Simulation summary

When rhombohedral indium copper oxide InCu₃O₂ (No. 166) (at 2.5 GPa) is calculated with DFT-PBEsol, the V/N is 14.8 Å³ per atom.